[optB88-vdW] rhombohedral perovskite lanthanum aluminium oxide, biaxially strained by +0.8% in the (0001) plane (remark: doubtful): direction-averaged hole mass m_h (harmonic mean) = 1.642 m_e
[PBE+D3] beta-quartz germanium(IV) oxide (remark: doubtful): direction-averaged hole mass m_h (harmonic mean) = 3.405 m_e
[PBE+D3(BJ)] InBPSb (R3m, rhombohedral): direction-averaged hole mass m_h (harmonic mean) = 0.152 m_e
[r2SCAN] MgCd2Zn3O6 (Cm): direction-averaged hole mass m_h (harmonic mean) = 0.576 m_e
[LDA] Ge4N4OS (Cm), -1% biaxial strain in the (001) plane: direction-averaged hole mass m_h (harmonic mean) = 2.224 m_e, E_strain = 2.039 meV atom⁻¹, mean in-plane stress (negative in compression) = -2.067 GPa
[r2SCAN] TaSbO5 (I4mm, tetragonal), pressure: 2 GPa (remark: doubtful): direction-averaged hole mass m_h (harmonic mean) = 1.444 m_e
[PBE] Mg7SeTe6 (R-3m, rhombohedral), biaxially strained by +2.4% in the (0001) plane: direction-averaged hole mass m_h (harmonic mean) = 0.262 m_e, E_strain = 8.760 meV atom⁻¹, mean in-plane stress (negative in compression) = 2.203 GPa
[r2SCAN] gallium monotelluride (GaTe), sheet, +0.75% in-plane biaxial strain: direction-averaged hole mass m_h (harmonic mean) = 1.697 m_e, E_strain = 0.891 meV atom⁻¹, average in-plane stress σ_2D (+ tensile, − compressive) = 0.606 N/m